Computed values

Task: estimate the DFT (LDA) result for Tl2HgSiSe4 [I-42m] (at 0.5 GPa).
Answer: volume 24.7 Å³ per atom

Q: What does OFR2 give for ordered In0.5Al0.5P0.5Sb0.5 [P2_1/m]?
A: The formation energy is -0.14 eV per atom.

Task: estimate the DFT (r2SCAN) result for CaMgSb [I4/mmm].
Answer: elastic constant C33 99.41 GPa, elastic constant C44 26.96 GPa, Poisson's ratio (Hill average) 0.218, longitudinal speed of sound in a polycrystal 4.824 km/s, transverse speed of sound in a polycrystal 2.898 km/s and elastic Debye temperature 319.0 K

Task: estimate the DFT (r2SCAN) result for rutile germania (uniaxial [001] strain of -1%).
Answer: lattice constant a 4.429 Å, lattice constant c 2.849 Å, density 6.217 g/cm³, mean distance to the nearest neighbour 1.873 Å, shortest distance from O to its first shell of neighbours 1.873 Å and longest distance from O to its first shell of neighbours 1.916 Å
Measurements on unstrained GeO2 (rutile, P42/mnm) find a = 4.395, c = 2.859 Å. Measurements on unstrained GeO2 (α, tetragonal, P42/mnm) find a density of 6.239 g/cm³ (293 K).

Q: What does DFT (PBEsol) give for Fr2TlInBr6 [Fm-3m]?
A: The elastic constant C44 is 3.00 GPa, the Poisson's ratio (Hill average) is 0.348, the longitudinal speed of sound in a polycrystal is 2.234 km/s, the transverse speed of sound in a polycrystal is 1.077 km/s and the elastic Debye temperature is 107.2 K.

Task: estimate the hybrid DFT (HSE06) result for Sc2YN3 [P21/m] (remark: doubtful: it includes the strain energy of another functional's geometry).
Answer: formation energy -2.00 eV per atom

Q: What does SevenNet-l3i5+D3(BJ) (machine-learned potential) give for LiTeO3F [C2/m] (remark: doubtful: it relaxed to a cell whose proportions differ from the given one's by over 8%)?
A: The formation energy is -1.38 eV per atom.

Q: What does DFT (PBEsol) give for KZrF5 [Immm]?
A: The formation energy is -3.53 eV per atom.

Task: estimate the hybrid DFT (HSE06) result for Cd4PbS5 [I4/mmm].
Answer: volume 21.6 Å³ per atom

Q: What does hybrid DFT (HSE06) give for NbRu [Cmcm]?
A: The calculated band gap is 0.00 eV.

Task: estimate the WC result for Co2SnPb3 [Fmm2].
Answer: density of states within about 0.4 eV of the Fermi level 0.861 states/eV per atom

Task: estimate the DFT (r2SCAN) result for ordered Sn0.5Ge0.5Te2 [P-42c] (remark: doubtful: it relaxed to a cell whose proportions differ from the given one's by over 8%).
Answer: bulk modulus 17 GPa

Task: estimate the DFT (r2SCAN) result for LaTaO4 [C2/m].
Answer: density 6.360 g/cm³, mean distance to the nearest neighbour 1.998 Å, lattice constant a 14.03 Å, lattice constant b 4.000 Å, lattice constant c 7.424 Å and β of the conventional cell 105.7 °

Task: estimate the HISS result for TiWSi2O8 [Imm2].
Answer: calculated band gap 2.96 eV

Task: estimate the DFT (r2SCAN) result for LaCoNiAs2 [I-4m2] (uniaxial [001] strain of -2%) (remark: doubtful: it relaxed to a cell whose proportions differ from the given one's by over 8%; without LO-TO splitting).
Answer: highest zone-center phonon 249 cm⁻¹

Q: What does DFT (PBEsol) give for TaTiMo10 [P-1]?
A: The density of states within about 0.4 eV of the Fermi level is 0.543 states/eV per atom, the shear modulus (Hill average) is 117.0 GPa, the Young's modulus (Hill average) is 305.4 GPa, the highest zone-centre vibration of the computed cell is 287.5 cm⁻¹, the energy of mixing from TiMo5 and TaMo5 in the C2/m structure is -1.934 meV/atom and the Poisson's ratio (Hill average) is 0.305.

Q: What does HSE06+BSE give for ordered Mg0.5Zn0.5Se [Pmn2_1]?
A: The refractive index at 589 nm with excitons is 2.633.

Task: estimate the vdW-DF-C09 result for CaCu4Tl [F-43m].
Answer: volume 15.5 Å³ per atom

Task: estimate the r2SCAN+D3(BJ) result for ZrTiSnS6 [P3m1] (remark: doubtful: two programs disagree under rVV10).
Answer: lowest optical phonon at the zone centre (negative if imaginary) 24.11 cm⁻¹

Task: estimate the DFT (PBEsol) result for CsNa2CuO2 [I4/mmm].
Answer: lowest optical phonon at the zone centre (negative if imaginary) 42.82 cm⁻¹, mean electronic relative permittivity 3.965, long-wavelength refractive index (mean over directions) 1.991 and birefringence (extraordinary less ordinary index) 0.011

Task: estimate the rVV10 result for WVS3Se [P3m1] ((0001)-plane biaxial strain: +1%).
Answer: magnetic moment 0.14 μB per atom

Q: What does rVV10 give for Sn2TiS3Se3 [P3m1] (at 2 GPa)?
A: The volume is 22.8 Å³ per atom.

Q: What does HISS give for Rb5AuI4 [I4/mmm]?
A: The calculated band gap is 3.55 eV.

Task: estimate the LAK result for WC-type zirconium monotelluride (uniaxial [11-20] strain of -0.75%).
Answer: calculated band gap 0.00 eV

Q: What does DFT (r2SCAN) give for In3GaAlAs2Sb3 [Cm]?
A: The mean distance from Ga to its 4 nearest neighbours is 2.614 Å and the mean distance from In to its 4 nearest neighbours is 2.746 Å.

Task: estimate the HISS result for Sc3S2 [R-3m] (uniaxial [0001] strain of -1.2%).
Answer: calculated band gap 0.00 eV

Task: estimate the DFT (PBEsol) result for WPt3 [P6_3/mmc].
Answer: volume 15.1 Å³ per atom

Task: estimate the PET-OMAD-S (machine-learned potential) result for ordered KNa0.75Li0.25S0.5Se0.5 [Fmm2].
Answer: shear modulus (Hill average) 13.31 GPa, Young's modulus (Hill average) 33.49 GPa, highest zone-centre vibration of the computed cell 306.2 cm⁻¹, energy of mixing from K2Li2SSe and K2Na2SSe in the P4mm structure 12.25 meV/atom, Poisson's ratio (Hill average) 0.258 and longitudinal speed of sound in a polycrystal 4.099 km/s

Q: What does optB88-vdW give for Cu2VS4 [P-42m] ((001)-plane biaxial strain: +2.4%) (remark: without LO-TO splitting)?
A: The highest zone-center phonon is 446 cm⁻¹.

Task: estimate the DFT (r2SCAN) result for Li2CdSiTe4 [I-42m] (remark: doubtful).
Answer: hole mass (harmonic mean over directions) 0.986 m_e

Q: What does PET-MAD-S 1.6 (machine-learned potential) give for SrCuGe [P6_3/mmc] ((11-20)-plane biaxial strain: +1.6%)?
A: The volume is 23.7 Å³ per atom.

Q: What does DFT (r2SCAN) give for 9R-barium metasilicate ((11-20)-plane biaxial strain: +2.4%) (remark: without LO-TO splitting)?
A: The highest zone-center phonon is 767 cm⁻¹.